## monoclinic hafnia, Ti-Li pair (Ti_Hf–Li_i), charge 0, spin 1/2, about C1 symmetry, nucleus: O with 1 Ti at 2.12 Å and 3 Hf at 2.13 to 2.22 Å, 2.12 Å from the atom with the most spin
HSE results
isotropic hyperfine interaction with the oxygen-17 nucleus: 1.95 MHz
A_dip(¹⁷O) (A∥ = A_iso + 2A_dip): -1.83 MHz
electric quadrupole interaction constant eQV_zz/h of O-17: 0.82 MHz
EFG asymmetry parameter η: 0.82
site spin magnetisation (Voronoi-cell integration): 0.013 electrons
spin-up minus spin-down p occupation in the atom's PAW sphere: 0.002 electrons

## alpha-aluminum oxide [R-3c, No. 167], Hf-O pair (Hf_Al–O_i), charge 0, spin 1/2, about C1 symmetry, nucleus: O with 4 Al at 1.86 to 1.98 Å, 2.27 Å from the atom with the most spin
DD-PBE0 on HSE06 geometries results
remark: this charge is never the stable one
isotropic hyperfine interaction with the oxygen-17 nucleus: -21.7 MHz
A_dip(¹⁷O) (A∥ = A_iso + 2A_dip): -6.31 MHz
electric quadrupole interaction constant eQV_zz/h of O-17: 2.12 MHz
site spin magnetisation (Voronoi-cell integration): 0.034 electrons